First-principles data

* HfSSe [P21/m], sheet, 1 layer: HSE06@PBE calculated smallest direct gap 1.761 eV
* orthorhombic ordered AlAs0.75Sb0.25 [No. 38]: PET-MAD-S 1.6 (machine-learned potential) heat of formation -0.49 eV/atom
* orthorhombic Sn2KCl5 [No. 69], Cs_K center, 1-in-4 replacement: GGA-PBEsol calculated widest band gap in the vicinity of the Fermi level 2.829 eV, calculated E_LUMO − E_HOMO 2.829 eV
* Bi2ZnSe4, free-standing 2D crystal: GGA-PBEsol CBM depth below vacuum 4.77 eV
* monoclinic ordered Sn0.6Si0.4 [No. 8]: GGA-PBEsol calculated band gap Eg 0.00 eV
* rhombohedral Ag [No. 166], (10-11) surface, slab thickness = 4.9 Å: GGA-PBEsol electronic density of states near the Fermi level (within about 0.2 eV) 0.305 states/eV per atom
* monoclinic Cu3Ni2 [No. 12]: SevenNet-l3i5 (machine-learned potential) mean atomic volume 11.3 A^3/atom
* L10 PtPd [No. 123], (101) surface, slab thickness = 9.0 Å: GGA-PBE (remark: doubtful: it includes the strain energy of another functional's geometry) surface energy σ 1.33 J/m^2